Task: estimate the r²SCAN result for ThGeSe in I4/mmm, No. 139.
Answer: net magnetic moment μ 0.00 μB/atom

Task: estimate the PBEsol result for BiGaO3 in R3c, No. 161.
Answer: net magnetic moment μ 0.00 μB/atom

Task: estimate the r²SCAN result for MgCu4Sn-type LaMgNi4 (remark: the magnetic order is undecided).
Answer: net magnetic moment μ 0.12 μB/atom

Task: estimate the r2SCAN+rVV10 result for Hg3Al2S2Br4 in P-1, No. 2.
Answer: net magnetic moment μ 0.00 μB/atom

Q: What does r²SCAN give for TaFeAs in F-43m, No. 216?
A: The net magnetic moment μ is 0.00 μB/atom.

Task: estimate the r²SCAN result for anhydrite (CaSO4) in Cmcm.
Answer: net magnetic moment μ 0.00 μB/atom

Q: What does r²SCAN give for Ca2Mg(BO3)2 in C2/m, No. 12?
A: The net magnetic moment μ is 0.00 μB/atom.

Task: estimate the r²SCAN result for Rh3PbSn2 in P-62m.
Answer: net magnetic moment μ 0.00 μB/atom

Task: estimate the HSE06+D3 result for AgSbPoI2 in R3m, No. 160.
Answer: net magnetic moment μ 0.00 μB/atom

Task: estimate the r²SCAN result for CdZnCl4 in I-4, No. 82.
Answer: net magnetic moment μ 0.00 μB/atom

Task: estimate the r2SCAN+rVV10 result for calcium metaborate(I).
Answer: net magnetic moment μ 0.00 μB/atom

Task: estimate the r2SCAN+rVV10 result for Li2AlTeI3 in Cm, No. 8.
Answer: net magnetic moment μ 0.00 μB/atom

Q: What does PBEsol give for LaY in R-3m, No. 166?
A: The net magnetic moment μ is 0.00 μB/atom.

Task: estimate the r2SCAN+rVV10 result for K2HgO2 in I4/mmm, No. 139.
Answer: net magnetic moment μ 0.00 μB/atom

Task: estimate the PBE result for (H3O)PbI3 in R3, No. 146.
Answer: net magnetic moment μ 0.00 μB/atom

Task: estimate the r²SCAN result for Rh8Cu3AlSn4 in Pm-3m, No. 221.
Answer: net magnetic moment μ 0.00 μB/atom